Computed values

Sn on Si's site at the Si core of the basal 90° Shockley partial in silicon carbide (SiC) [P6₃mc] (4H polytype, Burgers vector 1/3⟨1-100⟩, line along ⟨11-20⟩, glide plane (0001), core structure: glide set, with the single-period reconstruction, one defect per 12.3 Å of line) was studied in r²SCAN, where its shortest interatomic distance from Sn in the bulk crystal (charge state 0) equals 2.09 Å, its net charge on the tin atom from Löwdin population analysis, for the bulk defect with total charge 0 equals 1.09 e and its bulk defect relaxation volume (q = 0) equals 9.6 Å3.